Crystal	Space group	System	Theory	Remark	Ionization energy [eV]
(110) Li2BrI surface	I-42d	film thickness 6.4 Å	HSEsol	-	7.28
PtSe2Br2	C2/m	2D sheet, number of layers: 1	HSE06+D3	-	6.44
Li2HgSiSe4	I-42m	(100) surface, 14.3 Å film	PBEsol	-	4.95
HfPt4S4Se6	Cm	sheet, 2 layers	rVV10	doubtful	5.41
(010) Ba2ZnSn surface	P2_1/m	film thickness 7.2 Å	HSE06	-	2.80
TiSn4S5Se5	-	2D sheet	r2SCAN+rVV10	doubtful	6.26
KNaZnSe2	-	film with its surfaces parallel to the (001) planes, roughly 8 angstroms thick, using the ordered phase's crystallographic axes, outermost selenium atoms replaced by oxygen	HSE06	-	4.49
germanium disulfide (GeS2)	Fdd2	(100)-oriented surface, film thickness 9.2 Å	r2SCAN	-	5.91
Ga2O3	Pbcn	(010) surface, 10.0 Å film	LDA	-	6.99
Hf4TiSSe9	-	neutral Ti antisite on the Hf site (site 2 of 4) in a sheet, periodic cell with 30 atoms	rSCAN	-	5.95
ThNCl	P4/nmm	(100) surface, 12.1 Å film	HSE06	-	5.22
SrSn2Te3	P-3m1	(11-20) surface, 11.3 Å film	r2SCAN	-	4.10
Tl2ZrBr6	R-3	2D sheet, 3 ML	HISS+SOC	-	7.67
GaSF	-	substitutional Sn on the Ga site in a sheet, 1 out of 12	HSE06	doubtful	6.99
(010) ZnGePAs surface	Cc	film thickness 11.8 Å	OFR2	-	5.14
BaPbHgO2Br2	Cm	(010) surface, 4.1 Å film	r2SCAN+rVV10	-	6.15
(11-20) Ge3SeTe2 surface	P3m1	film thickness 10.2 Å	r2SCAN	-	4.98
Cd5SSe3Te	R3m	(11-20) surface, 4.3 Å film	PBEsol+D3	-	5.69
(11-20) Mg2Cd3Se3Te2 surface	R3m	film thickness 8.8 Å	HISS	-	6.39
(11-20) MgCdHg3S5 surface	R3m	film thickness 8.3 Å	PBEsol	-	5.81
InGaSeTe	P63mc	sheet, 1 layer	HSE06+D3	doubtful	6.30
SrLaAuSTe2	Cmcm	(010) surface, 21.6 Å film	PBEsol	-	3.57
CaZnOS	P63mc	(11-20) surface, 3.7 Å film	LDA	-	5.72
NaSnBr3	Cmc21	sheet, 2 layers	rVV10	-	6.56